Simulation summary

crystal, space group, method, absorption of a small sphere in water (400 to 700 nm) [μm²/μm³], absorption of a small sphere in water (700 to 1350 nm) [μm²/μm³]
Mg2YGe, "P4/mmm, no. 123", r2SCAN meta-GGA, 15, 6.7